{"formula": "a free-standing (0001) film of 7 cation layers cut from wurtzite (P63mc) GaN", "case": "2×2 cell, with 3 × (OH⁻ added on the positive face and H⁺ added on the negative face) per 35 Å² cell", "xc": "r2SCAN+rVV10", "remark": "not checked against measurements", "⟨M–N⟩ bond length of 4-coordinated N at the positive polar (P⁺) termination [angstrom]": 1.97, "avg. Bader charge of N (CN = 4, +P surface) [e]": -1.59, "mean bond length ⟨d⟩ between NH and its 3 cation neighbours on the face with positive bound charge [angstrom]": 2.05, "Bader charge averaged over NH species bonded to 3 cations at the surface with positive bound charge [e]": -1.05, "mean bond length ⟨d⟩ between NH₂ and its 2 cation neighbours on the face with positive bound charge [angstrom]": 2.06, "Bader charge averaged over NH₂ species bonded to 2 cations at the surface with positive bound charge [e]": -0.54}